First-principles data

## uncovered (0001) face of ruthenium, Mo atom (in Cl3Mo; bonded to 3 Cl, and to 3 Ru of the surface) of the adsorbed product of the step MoCl4* → MoCl3* + Cl* (earlier: MoCl5 dissociates at its bond to Cl), coverage 0.99 × 10¹⁴ cm⁻²
r²SCAN ΔSCF on r²SCAN+rVV10 geometries results
remark: not checked against measurements; the product may have lower forms; less sure for a transition metal in a compound
Mo 3d5/2 core-level shift vs. Mo bonded to 6 C in gaseous molybdenum hexacarbonyl (adsorbate-free surface work function added): -1.55 eV
initial-state part of the Mo 3d5/2 shift (relative to Mo bonded to 6 C in gaseous hexacarbonylmolybdenum, after adding the adsorbate-free surface's work function): 1.71 eV
final-state (screening) part of the Mo 3d5/2 shift (relative to Mo bonded to 6 C in gaseous hexacarbonylmolybdenum, after adding the adsorbate-free surface's work function): -3.26 eV

## OH-terminated m-HfO2(-111) (terminal OH: 2.3 nm⁻², bridging OH: 2.3 nm⁻²), Mo atom (in C5MoO5; bonded to 5 C, and to O of the surface) of the adsorbed product of the step Mo(CO)6 → Mo(CO)5* + CO, coverage 0.76 × 10¹⁴ cm⁻²
PBEsol ΔSCF on r²SCAN+rVV10 geometries results
remark: not checked against measurements; the product may have lower forms; less sure for a transition metal in a compound
core-level Mo 3d5/2 binding-energy shift (relative to Mo bonded to 6 C in gaseous hexacarbonylmolybdenum): -1.33 eV